Simulation summary

When dissolved Zn in RuAl (Pm-3m, #221) (element-rich limits at μi = μi(pure element) or where a vacancy formation energy reaches zero, other compounds neglected) is calculated with optB86b-vdW on r²SCAN geometries (remark: the same calculation in r2SCAN missed its lab check; this route is in doubt), the equilibrium activation energy of diffusion by Ru vacancies, from its most stable site (Ru-rich) is 3.84 eV, the equilibrium activation energy of diffusion by Al vacancies, from its most stable site (Ru-rich) is 5.34 eV, the equilibrium activation energy of diffusion by Ru vacancies, from its most stable site (Al-rich) is 2.54 eV and the equilibrium activation energy of diffusion by Al vacancies, from its most stable site (Al-rich) is 9.07 eV.